Simulation summary

We ran r2SCAN+rVV10 on an arsenic atom occupying a tellurium lattice site (next to 3 Hf) in a sheet of Hf3SnSe6Te2 (1 of 6 replaced) (remark: doubtful) and found that its electron work function is 5.8 eV.
We ran rVV10 on a 2D form of VTeSe4 in No. 12 (1-layer) and found that its electron work function is 5.5 eV.
We ran r2SCAN+SOC on the La3Zn2(110) surface in No. 139 (7.9 Å slab) and found that its electron work function is 3.0 eV.
We ran WC on the ZrTiGeSi3(100) surface in No. 5 (6.5 Å slab) and found that its electron work function is 4.0 eV.
We ran GGA-PBEsol on the (11-20) surface of TaW2MoN4 in P-6m2 (4.3 Å film) and found that its electron work function is 4.1 eV.
We ran GGA-PBEsol on the Ti3AsSe3(0001) surface in No. 176 (5.3 Å slab) and found that its electron work function is 4.5 eV.
When the (110) surface of MgLaCuZn in F-43m (12.2 Å film) is calculated with MS-PBEl, the electron work function is 2.8 eV.
We ran vdW-DF on the Zr2PbC MAX phase(11-20) surface (6.7 Å slab) and found that its electron work function is 2.9 eV.